{"compound": "lithium aluminum sulfide (LiAlS2)", "space_group": "Pna21, #33", "system": "(120)-oriented surface", "method": "r2SCAN+rVV10", "surface energy γ [J/m2]": 0.78}